Simulation summary

formula & symmetry & system & theory & average DOS within approximately ±0.4 eV of the Fermi level [states/eV per atom] \\
\hline
Sc4BiS2 & P21/m & - & HSE12 & 0.342 \\
orthorhombic Pd$_{3}$ZrGe$_{2}$ & Pmc2$_{1}$ & Bi$_{Ge}$ center (next to 8 Pd and 1 Zr), site fraction 1/8 & DFT (PBEsol) & 0.567 \\
Nb14WZn & P4/mmm & - & vdW-DF3-opt1 & 1.080 \\
hexagonal ZnNb$_{4}$C$_{2}$P & P$\bar{6}$m2 & neutral Nb$_{Zn}$ center, 32-atom simulation cell & DFT (PBEsol) & 0.388 \\
tetragonal GaIr$_{2}$Ca$_{2}$Si & P4mm & Na$_{Ca}$ center (8-fold site), site fraction 1/8 & HISS & 0.280 \\
tetragonal Al$_{2}$Zr$_{9}$Sc & P4/mmm & neutral V$_{Zr}$ center (site 4 of 4), 24-atom simulation cell & r2SCAN meta-GGA & 1.056 \\
NiAs-type SnPt & - & Hf$_{Sn}$ center, site fraction 1/16 & rev-vdW-DF2 & 0.361 \\
HfTi2MoN4 & P-3m1 & neutral Hf-on-Ti antisite, 32-atom cell & HSE06 hybrid DFT & 0.320 \\